Formula & Symmetry & Theory & Real part of the refractive index & Birefringence magnitude & experimental value \\
\hline
SnTiO₄ & P2/c, #13 & PBEsol, of the electrons alone, at long wavelengths & 2.425 & 0.086 & - \\
arsenolite (As4O6) & Fd-3m & r2SCAN, of the electrons alone, at long wavelengths & 1.716 & 0.000 & refractive index 1.755 (cubic (arsenolite), single crystal, at 589 nm); As4O6 (claudetite, P21/c): size of the birefringence 0.14 (greatest minus least index) \\